DFT results

rev-vdW-DF2 predicts that Ru(cyclo[C(CH2CH2)CHCHCHCH])* on Ru(10-11) (remark: this method missed its lab check) has a ΔE_f (vs. Ru(s), CH4(g), H2(g)) of 5.63 eV.

ωB97M-V//ωB97X-D3(BJ) predicts that the gas-phase dissociation Hguan⁺ → CH3CHNHC(N(CH3)2)NCH(CH3)2⁺ + CH3 (parent molecule: N,N'-diisopropyl-N'',N''-dimethylguanidine) (remark: not checked against measurements) has a dissociation energy at 0 K of 1.82 eV.

HISS predicts that oxygen vacancy, amorphous InGaZnO4, 3 K/ps cooling (168-atom sample no. 1) (remark: a learned potential made the glass; not checked against measurements; corrected for the glass's own relaxation) has a thermodynamic (+2/0) level measured downwards from the conduction band minimum, with the site optimized separately for each charge state of 0.04 eV.

HSE06+D3(BJ)//r²SCAN+rVV10 gives Ti_2 on single-layer MoS2 (lowest form found, unreacted with the surface) (remark: the same calculation in r2SCAN+rVV10 missed its lab check; rests on an intact structure that is metastable against reacting with the surface) an energy gain per atom on clustering of isolated adatoms (positive if clustering is favourable) of 0.44 eV, a reaction energy for cluster(N) → cluster(N−1) + isolated adatom, all adsorbed of 0.87 eV and an average binding energy per atom of the supported cluster, free-atom reference (positive = bound) of 2.85 eV.

LC-ωPBE-D3(BJ)/SMD//B3LYP-D4 predicts that the aqueous cleavage of the Zn-O bond of Zn(OH)(H2O)2-OZn(OH)(H2O)2 (a cluster model of an oxide of In, Ga, Zn or Sn, such as IGZO or ITO) by acetic acid (3 further explicit waters, etchant at 1 mol/L, a path on which the metal first binds the new group) (remark: this method missed its lab check; includes the metal's uptake of water; the metal may hold too few waters; forms with a further bridge, which can be much lower, were left out) has a Gibbs free energy of association of the separated reactants into the reactant complex at 25 °C of -24.8 kJ mol⁻¹, a Gibbs free energy of the first transition state (Zn-O bond formation) relative to the separated reactants at 25 °C of -21.9 kJ mol⁻¹, a Gibbs free energy of the intermediate (bond intact, new non-water ligand on the metal) relative to the separated reactants at 25 °C of -36.2 kJ mol⁻¹, a G(TS2) − G(separated reactants) for the Zn–O bond-breaking step at 25 °C of -9.6 kJ mol⁻¹ and a Gibbs free energy change from the separated reactants to the product complex at 25 °C of -29.6 kJ mol⁻¹.

RPBE predicts that the (212) twin boundary in C11b WSi2 (remark: not checked against measurements) has a work of separation of 2.64 J/m^2.

ωB97X-D3(BJ) gives gaseous GeF4(NH3)⁺ (doublet, in loosely held pieces, cation of: amminetetrafluorogermanium) a shortest d(Ge–F) of 1.682 angstrom and a Ge-N internuclear distance of 4.430 angstrom.

B2GP-PLYP-D3(BJ)//ωB97X-D3(BJ) gives the SCl2 + O⁻ channel of DEA to gaseous SOCl2 (remark: not checked against measurements) a thermodynamic threshold (T = 0 K) of 2.95 eV.

r²SCAN predicts that a nearest-neighbor C_Si–P_Si pair in 4H-silicon carbide (#186) (4H polytype, charge +1, C1 symmetry, local vibrational mode: the 3rd highest of 7, mostly of atoms other than the defect's C and P, in a phonon gap) (remark: its lab check passed, but had no case like this) has a harmonic vibrational frequency of 709 cm⁻¹.

PBEsol + Landauer transport gives RuAl (CsCl prototype) with Ru replaced by Zn at the Σ5 [001](310) STGB (1.18 solute atoms per nm²) (remark: the same calculation in r2SCAN missed its lab check on pure metals' clean boundaries; may not be converged) a Δγ_GB (specific resistance change from the clean GB) of -0.2 fΩ m², an AR of 2.05 fΩ m², a 1 − T̄ (T̄ = mean electron transmission probability) of 72.9 % and an area-normalised Landauer conductance, G/A of 0.3560 ×10¹⁵ S/m².

rev-vdW-DF2 gives SiF2CH3 adsorbed on Si-terminated MnP-type RhSi(011) (axes b < a < c) a shortest adsorbate-to-substrate Si–Rh bond distance of 2.31 angstrom, a shortest adsorbate-surface Si-Si bond length of 2.81 angstrom, a shortest adsorbate-to-substrate F–Si bond distance of 1.95 angstrom, an intramolecular C–H bond length of the adsorbed species of 1.10 angstrom, an intramolecular C–Si bond length of the adsorbed species of 1.86 angstrom and a length of the longest Si-F bond within the adsorbed species of 1.79 angstrom.

harmonic transition-state theory on r²SCAN+rVV10//rev-vdW-DF2 predicts that the bond scission of adsorbed AlHF that gives AlF* and H* on molybdenum (110) (remark: the same calculation in rev-vdW-DF2 missed its lab check on barriers) has a log10 of the reverse rate coefficient in s⁻¹ per surface site at 300 °C, for unit coverages of the reacting species of 9.9.

r²SCAN predicts that a Zn atom (bonded to 4 O; 3.86 Å from the defect) at an O vacancy holding one H (charge +1; as H on metal; the missing O was bonded to 1 In, 1 Ga and 1 Zn; nearest metals Zn at 1.8 Å, Ga at 2.0 Å, In at 2.7 Å, Zn at 3.3 Å and Zn at 3.4 Å) in amorphous In-Ga-Zn-O (In:Ga:Zn = 5:1:6) (remark: not checked against measurements; a learned potential made the glass; without the cell's charged background, about 0.2 eV higher per unit of positive charge; with the core hole its sign may differ) has an initial-state Zn 1s binding energy relative to the average for zinc in the defect-free film of 0.29 eV and an initial-state contribution to the Zn 1s binding energy shift, referenced to the same atom with no defect present of -0.11 eV.

r²SCAN on HSE06 geometries predicts that an Al_Ti center in rutile (titanium dioxide) (charge 0, spin 1/2, about C1 symmetry, nucleus: Ti with 6 O at 1.84 to 2.17 Å, 2.17 Å from the atom with the most spin) has a ⁴⁷Ti quadrupolar coupling constant of -16.1 MHz and a N↑ − N↓ in the atom's Voronoi cell of -0.021 electrons.

HSE06//r²SCAN+rVV10 predicts that the reaction HF(g) → HF(surface, split or whole) on fluorinated monoclinic ZrO2(001), with 7.5 bridging F per nm², after adsorbing 0.9 HF per nm² (1.07 nm² cell) (remark: not checked against measurements) has an average reaction energy from zero to this coverage of -1.27 eV.

rev-vdW-DF2 on r²SCAN+rVV10 geometries gives the reaction P-O + H2O → P-OH + H-O of one molecule with one P-O bond in BPSG with an atomic ratio B:P:Si = 3:2:14 (modeled as Si28B6P4O75) (mean over 3 typical bonds) (remark: barely checked against measurements; the glass is a bond-switching model; probably about 0.2 eV too low, to judge by coupled cluster on molecules; the H passes by way of another atom; includes the molecule's move from another atom, where it may react more easily; at some sites a higher saddle may lie on the way) an activation energy relative to the molecule's lowest-energy state next to the bond of 1.84 eV.